First-principles data

formula & space group & case & functional & theoretical widest DOS gap near the Fermi level E$_{F}$ [eV] & theoretical energy of the lowest unoccupied state relative to the highest occupied state [eV] \\
\hline
Cu2InGaSe4 & I-42m & Cd substituting for Ga, 1 in 4 & HSE06 & 0.821 & 0.000 \\
PbBrI & Pnma & - & HSE06 & 3.558 & 3.558 \\